First-principles data

Calculations on V3HfO8 (No. 8) with revPBE (remark: doubtful: it includes the strain energy of another functional's geometry) yield a heat of formation of -2.62 eV atom⁻¹.